First-principles data

compound & space group & method & clamped-ion dielectric permittivity ε(∞) & real part of the refractive index & optical anisotropy Δn & reflectance in the transparent region below the gap & high-frequency polarizability α∞ [Å³ per formula unit] \\
\hline
Ba4Hf3S10 & #139 & HSE06 & 6.52 & 2.55 & 0.071 & 0.191 & 67.5 \\
Y2CuAuO4 & #187 & HSE06 & 4.41 & 2.10 & 0.129 & 0.126 & 16.2 \\